## Fe2Mn (Immm, No. 71)
r2SCAN results
formation energy from the elements: 0.14 eV atom⁻¹